First-principles data

1. SrCa3Cu2O6 [Cm]: DFT-r2SCAN rms displacement at 298 K (Sr, a) 0.065 Å, rms displacement at 298 K (Sr, b) 0.072 Å, rms displacement at 298 K (Sr, c) 0.070 Å, rms displacement at 298 K (Ca, a) 0.070 Å, rms displacement at 298 K (Ca, b) 0.084 Å, rms displacement at 298 K (Ca, c) 0.077 Å